Simulation summary

| Compound | Case | Method | Remark | Band position (harmonic approximation) [cm-1] |
|---|---|---|---|---|
| OH-terminated amorphous SiO₂ (4.1 OH nm⁻²) | band of the bend of OH bonded to Si (mixed with the Si-O stretch of OH bonded to Si; motion of the slab's own bonds; one mode per cell) at the reacting site after the step O-H* + SiH2I2 → O-SiH2I* + HI, lateral cell size 1.5 nm² | DFT-PBEsol | such values missed their lab check in r2SCAN+rVV10; one small patch, and a learned potential made the glass; the product may have lower forms | 944 |